crystal; system; method; remark; area-normalised count of contacts from film scandium to electrode molybdenum [per nm²]; minimum d(Sc–Mo) across the interface (film Sc, electrode Mo) [angstrom]; mean separation of film Sc and electrode Mo atoms in contact across the interface [angstrom]
wurtzite Al₀.₆₇Sc₀.₃₃N(0001) capacitor with short-circuited Mo(110) electrodes; 8 cation planes thick, ordered alloy with zigzag chains of the rarer cation, bcc Mo strained to fit the film, single domain, with 1/3 O added for each outermost cation at its top interface, polarized away from the top interface, at the interface that the polarization points toward; r2SCAN+rVV10; "not checked against measurements; an interface reacted"; 18.1; 2.79; 3.50